We ran ωB97M-V//r²SCAN+rVV10 on H2Se adsorbed on bare Si(100), with buckled dimers (p(2×2)) (coverage 0.85 per nm², reacted: split into SeH (on Si) and H (on Si), 1 Se-H bond opened) (remark: the same calculation in r2SCAN+rVV10 missed its lab check) and found that its adsorption energy of the reacted state relative to the gas-phase molecule (negative if exothermic) is -2.41 eV. When atomic O adsorbed on α-cristobalite SiO2(101) with 4.9 single silanols per nm² (coverage 0.61 per nm², reacted: O2H (with OH from the surface, on Si)) is calculated with rev-vdW-DF2//r²SCAN+rVV10 (remark: the same calculation in r2SCAN+rVV10 missed its lab check; other products may be lower), the adsorption energy of the reacted state relative to the gas-phase molecule (negative if exothermic) is -2.21 eV. We ran r²SCAN+rVV10 on the HfCl4/amorphous HfO2 adsorption system with a bare substrate (coverage 0.84 per nm², reacted: split into HfCl3 (on Hf and O) and Cl (on Hf), 1 Hf-Cl bond opened) (remark: not checked against measurements; one small patch, and a learned potential made the glass; other products may be lower) and found that its adsorption energy of the reacted state relative to the gas-phase molecule (negative if exothermic) is -3.98 eV.